First-principles data

With r2SCAN meta-GGA, we obtain for half-Heusler TiRhBi a maximum squared thickness-shear coupling factor of 11.6 %, a largest thin-film piezoelectric coefficient e_31,f of 1.60 C/m2 and a highest figure of merit for piezoelectric energy harvesting of 9.5 GPa.